Calculated properties

K3Ca(BO3)2 (P-3m1) by r²SCAN (remark: the magnetic order is undecided) -> max. atomic moment 0.11 μB, magnetic polarization J 0.06 T
Nb2O6Ta (P42/mnm, tetragonal) by HSE06 -> max. atomic moment 0.19 μB, magnetic polarization J 0.11 T
Pm6ZnS4 (Cmcm) by r²SCAN+rVV10 (remark: 4f moments left out; the magnetic order is undecided) -> max. atomic moment 0.07 μB, magnetic polarization J 0.03 T, spin polarization ratio at the Fermi energy (absolute value) 6 %
Y2GaTe (Cmcm) by r²SCAN -> max. atomic moment 0.04 μB, magnetic polarization J 0.02 T, spin polarization ratio at the Fermi energy (absolute value) 8 %
guyanaite (CrHO2) (Pmn21, orthorhombic) by r²SCAN+U -> max. atomic moment 2.41 μB, magnetic polarization J 0.00 T, energy advantage of parallel spin alignment over the best alternative arrangement -3 meV per magnetic atom
O11Si4V2 (P-1, triclinic) by r²SCAN+U (remark: the magnetic order is undecided) -> max. atomic moment 1.46 μB, magnetic polarization J 0.00 T, energy advantage of parallel spin alignment over the best alternative arrangement 0.0 meV per magnetic atom
kotoite-type B2Mn3O6 by r²SCAN -> max. atomic moment 4.20 μB, magnetic polarization J 0.00 T, energy advantage of parallel spin alignment over the best alternative arrangement -35 meV per magnetic atom
NiS3Y4 (R-3m, rhombohedral) by r²SCAN (remark: the magnetic order is undecided) -> max. atomic moment 0.05 μB, magnetic polarization J 0.03 T, spin polarization ratio at the Fermi energy (absolute value) 0.00 %